When F on O's site in amorphous In-Zn oxide (In:Zn = 1:5) (at an O site originally bonded to Zn at 1.96 Å, Zn at 1.99 Å, Zn at 2.01 Å, Zn at 2.09 Å) is calculated with HSE06 (remark: a learned potential made the glass; not checked against measurements; one site in one model; includes a lasting rearrangement of the glass), the reaction energy ΔE for V_O (charge 0) + ½F2 → filled site (charge +1) with E_F at the conduction band minimum (negative if favourable) is -5.16 eV and the reaction energy ΔE for V_O (charge +2) + ½F2 → filled site (charge +1) with E_F at the conduction band minimum (negative if favourable) is -4.56 eV.